{"formula": "t-HfO₂ (101) slab in vacuum (P42/nmc, 5 cation layers)", "case": "Miller indices referred to a 3.6 × 3.6 × 5.2 Å cell, 1 H₂O adsorbed per 45 Å² surface cell on each side", "xc": "r2SCAN+rVV10", "remark": "not checked against measurements", "cation Bader charge averaged over cation layer 1 on both sides (layer 1 = outermost) [e]": 2.66, "cation Bader charge averaged over cation layer 2 on both sides (layer 1 = outermost) [e]": 2.68, "cation Bader charge averaged over cation layer 3 on both sides (layer 1 = outermost) [e]": 2.68}